scalar-relativistic Hartree-Fock run on isolated Co⁰–Br⁰ atom pair, state: lowest found, energy reference: free atoms (remark: not checked against measurements) finished: interatomic potential at 1.2 Å = 44.85 eV, interatomic potential at 1.3 Å = 29.11 eV, interatomic potential at 1.4 Å = 18.85 eV, interatomic potential at 1.5 Å = 12.05 eV, interatomic potential at 1.6 Å = 7.313 eV, interatomic potential at 1.8 Å = 1.504 eV
scalar-relativistic PBE0 run on isolated Cr⁰–Cs⁰ atom pair, state: lowest found, energy reference: free atoms (remark: not checked against measurements) finished: interatomic potential at 0.3 Å = 8233.8 eV, interatomic potential at 0.35 Å = 5569.4 eV, interatomic potential at 0.4 Å = 3925.6 eV, interatomic potential at 0.45 Å = 2831.2 eV, interatomic potential at 0.5 Å = 2045.0 eV, interatomic potential at 0.6 Å = 1106.7 eV
scalar-relativistic r2SCAN run on isolated I⁰–Bi⁰ atom pair, state: lowest found, energy reference: free atoms (remark: not checked against measurements; lacks spin-orbit coupling, which matters here) finished: interatomic potential at 1.2 Å = 168.8 eV, interatomic potential at 1.3 Å = 113.5 eV, interatomic potential at 1.4 Å = 77.34 eV, interatomic potential at 1.5 Å = 52.96 eV, interatomic potential at 1.6 Å = 36.15 eV, interatomic potential at 1.8 Å = 16.03 eV
scalar-relativistic PBE0 run on isolated Mo⁰–Rh⁰ atom pair, state: lowest found, energy reference: free atoms (remark: not checked against measurements) finished: interatomic potential at 1.3 Å = 38.30 eV, interatomic potential at 1.4 Å = 21.52 eV, interatomic potential at 1.5 Å = 11.37 eV, interatomic potential at 1.6 Å = 5.373 eV, interatomic potential at 1.8 Å = 0.058 eV, interatomic potential at 2 Å = -1.583 eV
scalar-relativistic PBE0 run on an isolated pair of neutral Cu and Pd atoms, lowest electronic state found, relative to the separate atoms (remark: not checked against measurements) finished: interatomic potential at 0.3 Å = 8411.3 eV, interatomic potential at 0.35 Å = 5649.0 eV, interatomic potential at 0.4 Å = 3914.7 eV, interatomic potential at 0.45 Å = 2813.7 eV, interatomic potential at 0.5 Å = 2050.6 eV, interatomic potential at 0.6 Å = 1066.2 eV
scalar-relativistic Hartree-Fock run on an isolated pair of neutral Ge and Lu atoms, lowest electronic state found, relative to the separate atoms (remark: not checked against measurements) finished: interatomic potential at 0.35 Å = 7951.5 eV, interatomic potential at 0.4 Å = 5358.3 eV, interatomic potential at 0.45 Å = 3748.1 eV, interatomic potential at 0.5 Å = 2692.7 eV, interatomic potential at 0.6 Å = 1445.5 eV, interatomic potential at 0.7 Å = 790.8 eV
scalar-relativistic Hartree-Fock run on isolated P⁰–Cs⁰ atom pair, state: lowest found, energy reference: free atoms (remark: not checked against measurements) finished: interatomic potential at 0.25 Å = 8621.4 eV, interatomic potential at 0.3 Å = 5751.5 eV, interatomic potential at 0.35 Å = 3916.8 eV, interatomic potential at 0.4 Å = 2748.6 eV, interatomic potential at 0.45 Å = 2000.8 eV, interatomic potential at 0.5 Å = 1505.7 eV
scalar-relativistic CCSD(T) run on isolated P⁰–Ag⁰ atom pair, state: lowest found, energy reference: free atoms (remark: not checked against measurements) finished: interatomic potential at 0.6 Å = 747.7 eV, interatomic potential at 0.7 Å = 458.0 eV, interatomic potential at 0.8 Å = 284.0 eV, interatomic potential at 0.9 Å = 171.4 eV, interatomic potential at 1 Å = 104.5 eV, interatomic potential at 1.1 Å = 64.79 eV